Ni2CuSb (Fm-3m, cubic), neutral Cu-on-Ni antisite defect, 32-atom supercell, referenced to the pure elements
functional: DFT (PBEsol)
formation enthalpy: 0.60 eV

MgV2O2F8, sheet
functional: HSE03
calculated largest energy gap near the Fermi level: 5.190 eV
calculated HOMO-LUMO energy gap ΔEHL: 5.190 eV

Ca2BiF(1 0 0) (P4/nmm, tetragonal), 11.6 Å thick film
functional: DFT (PBEsol)
VBM depth below vacuum: 3.05 eV

SrCa2LaNi (P4/mmm, tetragonal), neutral vacancy on the Ca sublattice, 30-atom supercell
functional: SOGGA
DOS within ~0.4 eV of EF: 0.961 states/eV per atom

Zr3SnTe8 (P6_3mc, hexagonal), neutral Zr self-interstitial, 24-atom supercell
functional: HSE06 hybrid DFT
DOS within ~0.4 eV of EF: 0.269 states/eV per atom

β-zinc diphosphide (P2_1/c, monoclinic), B atom occupying a P lattice site (site 4 of 4), substituted fraction x = 1/16
functional: MS1
remark: doubtful: it includes the strain energy of another functional's geometry
energy of substitution: 2.58 eV

Ga2Al3O8(1 0 0) (C2/m, monoclinic), 4.5 Å thick film
functional: DFT (PBEsol)
calculated electronic band gap: 0.00 eV

Sr4Zn3Ga (Pmm2, orthorhombic)
functional: r2SCAN meta-GGA
a-axis lattice constant: 4.571 Å
cell length b: 4.887 Å
cell parameter along the c axis: 11.16 Å